First-principles data

tetragonal CaLa₄Y (P4/mmm), (110) face, t_film = 10.4 Å; HSE06; calculated energy gap: 0.0 eV
rhombohedral Br₆Hg₂NaRb (R3̄); PBEsol+D3; calculated energy gap: 2.2 eV
tetragonal Ag₁₀AsPZn₂ (I4/mmm); BEEF-vdW; calculated energy gap: 0.0 eV
Na2LiAu3C6 (R32); sX-LDA; calculated energy gap: 2.5 eV
orthorhombic B₂NP (Pmc2₁), (110) face, t_film = 12.5 Å; HSE06; calculated energy gap: 1.8 eV
SrAg2Te2 (P-3m1); HISS; calculated energy gap: 2.1 eV
monoclinic Cd₂Cs₂SnTe₄ (C2/m), (010) face, t_film = 4.6 Å; MS-PBEl; calculated energy gap: 1.5 eV
monoclinic S₁₀Sn₂Ti₂V (C2/m); HSE06+D3(BJ); calculated energy gap: 0.7 eV